Calculated properties

GaSb (F-43m) with Mg on 6.25% of the Ga sites (1.1×10²¹ cm⁻³), periodic array of neutral dopants, at the undoped r2SCAN+rVV10 lattice by r2SCAN (remark: not checked against measurements) → calculated shift in band-gap energy when only the dopants' lattice strain is included -0.065 eV